First-principles data

| Formula | Symmetry | Case | Functional | Remark | Result |
|---|---|---|---|---|---|
| an extra Ni atom in amorphous ZrSiO4 | - | charge 0, mean over cells' lowest sites | HSE06 on r²SCAN geometries | not checked against measurements; a learned potential made the glass | solution energy (against a free Ni atom) -1.88 eV |
| 4H-SiC | - | (As_Si–Nᵢ) defect complex, 4H polytype, charge +1, C1 symmetry, local vibrational mode: the 3rd highest of 4 | r2SCAN | may lie within the host's longitudinal optical band | isotope shift of the harmonic wavenumber (¹³C in place of ¹²C at a C 1.35 Å from the defect's N) -30.3 cm-1 |
| amorphous multicomponent oxide with In, Ga and Zn cations in a mole ratio of 4:1:1 | - | O atom (bonded to 4 In; 3.66 Å from the defect) at an O vacancy holding one H (charge -1; as H on metal; the missing O was bonded to 4 In; nearest metals In at 1.9 Å, In at 1.9 Å, In at 2.2 Å, In at 2.7 Å and In at 3.9 Å) | HSE06 on r²SCAN geometries | such values missed their lab check; a learned potential made the glass; it may ionize in a larger cell; metals trap two of the electrons, and in HSE06 such forms are almost never as stable as charge +1; the sign means little, as η is near 1 | quadrupole coupling C_Q of ¹⁷O 1.87 MHz |
| β-Si3N4(0001) with 6.0 NH2 and 6.0 NH per nm² | - | etch step (*N)2(*NH)SiBr + H2O(g) → (*N)2(*NH)Si(OH) + HBr(g) (H2O replacing Br), 1.50 nm² cell | HSE06-D3(BJ)//r²SCAN+rVV10 with a CCSD(T) cluster correction | r2SCAN+rVV10 missed its lab check on barriers; the saddle may be that of another motion | activation barrier (from the adsorbed state) 1.79 eV; transition-state energy (relative to the separated reactants) 1.32 eV; reverse barrier (from the adsorbed products) 1.64 eV |
| hydroxylated (11̄02) surface of α-Al₂O₃, with terminal and bridging OH at 4.1 and 4.1 nm⁻² respectively | - | etch step *Al + *OH + HCl(g) → *Al-Cl + H2O(g) (HCl turning OH into H2O), 1.22 nm² cell | r²SCAN+rVV10 | not checked against measurements; no saddle was found | activation barrier (from the start of the path) 0.00 eV |
| gaseous PdF(hfac) | - | name: fluoro(hexafluoroacetylacetonato)palladium | G0W0@ωB97X-D3(BJ)//ωB97X-D3(BJ) | not checked against measurements | binding energy of occupied level 1 (counted from the highest, with levels of like energy grouped) 10.3 eV; binding energy of occupied level 2 (counted from the highest, with levels of like energy grouped) 10.9 eV; binding energy of occupied level 3 (counted from the highest, with levels of like energy grouped) 11.3 eV; binding energy of occupied level 4 (counted from the highest, with levels of like energy grouped) 11.4 eV; binding energy of occupied level 5 (counted from the highest, with levels of like energy grouped) 11.9 eV; binding energy of occupied level 6 (counted from the highest, with levels of like energy grouped) 12.4 eV |
| bare Ir(111) surface | - | Cl atom (bonded to W, and to Ir of the surface; Cl-W 2.78 Å, Cl-surface Ir 2.38 Å) of intact adsorbed WOCl4, coverage 0.98 per nm² | r²SCAN+rVV10 | partly dissociated, with a bond stretched by over 18%; at best metastable, as a reacted form is lower | height above the adsorbate-free surface's top heavy atom 2.4 Å |
| interstitial H in amorphous InGaZnO4 of low density (4.75 g/cm³) | - | 168-atom sample no. 7, Fermi level at the conduction band minimum, against ½H2 | HSE06 | a learned potential made the glass; the activation energy is too high, to judge by measurements | lowest formation energy plus long-range migration barrier (charge +1) 0.35 eV |
| hydrogenated a-SiCN containing 21 atom % H (Si₄₆N₃₂C₂₆H₂₈ supercell) | - | reaction Si-C + H2 → Si-H + H-C of one molecule with one Si-C bond, at one 2.03 Å bond picked for a low transition state, with the attacked Si bonded to 2 N and 2 C, and the leaving C to 4 Si at angles of 112°, 121° and 131° to the bond | rev-vdW-DF2 on r²SCAN+rVV10 geometries | not checked against measurements; the glass is a bond-switching model; this glass's gap and easiest reactions may be those of defects | energy of the molecule beside the bond before it reacts (relative to the free gas and the empty glass) 0.08 eV |
| diamond(100)-(2×1) with 1 H per dimer carbon (2 per dimer) | - | etch step (*C)2(*CH)CH + CH3(g) → (*C)2(*CH)C• + CH4(g) (CH3• taking H), 1.01 nm² cell | HSE06-D3(BJ)//r²SCAN+rVV10 with a CCSD(T) cluster correction | this method missed its lab check on barriers; semilocal DFT tends to lower or remove radicals' barriers | activation barrier (from the adsorbed state) 0.65 eV; transition-state energy (relative to the separated reactants) 0.53 eV; reverse barrier (from the adsorbed products) 0.67 eV |
| antiferrodistortive TiSrO₃ | - | Ru_Ti, net spin 2 μB at charge +2 and 3 μB at charge +1 | DD-r²SCAN | a lower electronic state was found; depends on the cell's size; may include a distortion of the host itself; such values missed their lab check | vertical emission energy if radiative (electron capture at charge +2) 2.43 eV; vertical photoionization energy (hole release from charge +2) 1.32 eV |
| an extra P atom in amorphous W64B20N16 | - | relaxed from the largest voids, mean over sites | RPBE on r²SCAN geometries | the same calculation in r2SCAN missed its lab check; a learned potential made the glass; other atoms move most in some hops; single hops understate the barrier to diffusion | barrier of the easiest single hop 1.60 eV; solution energy at the easiest hop's saddle (against bulk P) 1.61 eV |
| isolated Ge adatom on Cl-passivated Si(111) with one Cl per top-layer Si atom | - | - | PBEsol | the same calculation in r2SCAN+rVV10 missed its lab check on barriers; the adatom is metastable, as it's lower once it enters or rearranges the surface; it may sink or react before it hops | hopping diffusion barrier in the easiest direction 0.699 eV |
| the gas-phase oxidative addition Ru(cod)(CO)2 + SiH2Cl2 → RuH(SiHCl2)(cod)(CO)2 | - | cod: 1,5-cyclooctadiene | transition-state theory with Eckart tunneling on PBE0-D3(BJ)//ωB97X-D3(BJ) | the same calculation in ωB97M-V missed its lab check on rates; overstated, as the saddle lies below the reactants; may be far slower at low pressure | log10 of the rate constant in cm³ molecule⁻¹ s⁻¹ (100 °C, high-pressure limit) -13.4; log10 of the rate constant in cm³ molecule⁻¹ s⁻¹ (200 °C, high-pressure limit) -13.9; log10 of the rate constant in cm³ molecule⁻¹ s⁻¹ (300 °C, high-pressure limit) -14.1; log10 of the rate constant in cm³ molecule⁻¹ s⁻¹ (400 °C, high-pressure limit) -14.3 |
| Os | P63/mmc | Al on Os's site at the I2 stacking fault on (0001) | PBEsol on r²SCAN geometries | not checked against measurements; the reference site may not be converged | segregation energy (on the site nearest the fault plane, negative if bound) -0.490 eV |
| polar orthorhombic ZrO₂ (space group Pca2₁) | - | clamped to the polar phase's (011) plane at +1% biaxial strain, in its own lowest orientation | LDA | not checked against measurements | shortest edge of the pseudocubic cell 5.015 Å; middle edge of the pseudocubic cell 5.037 Å; longest edge of the pseudocubic cell 5.266 Å |